Computed values

formula	space group	functional	remark	E_mix (ref. Al2Cu and Al2Ir, both I4/mcm) [meV per atom]
IrCuAl4	I422, #97	PET-OMAD-S (machine-learned potential)	doubtful: the cell and its end members may not have kept one structure	-6.773